Simulation summary

B-Nb<sub>2</sub>O<sub>5</sub> (C2/c), point defect B<sub>Nb</sub> | DFT-r2SCAN | boron Bader net charge at a total defect charge of +3 2.43 e | boron Bader net charge at a total defect charge of +2 2.43 e | boron Bader net charge at a total defect charge of -2 2.44 e